Computed values

crystal, symmetry, functional, remark, top zone-centre optical mode [cm-1]
FePdRhGe, F-43m, r²SCAN, without LO-TO splitting, 208